DFT results

| compound | case | method | remark | result |
|---|---|---|---|---|
| aluminum arsenide | Al-site Ta | r2SCAN with HSE06 band edges | - | upper limit of the stable charge-state range 2 e; lowest charge state that is stable 0.00 e |
| α-silicon nitride | Si-site Ir, on the 6c site with 4 N neighbours at a mean 1.74 Å | DD-RSH-CAM | a charge may not be stable; the carriers may be the host's own | upper limit of the stable charge-state range 2 e |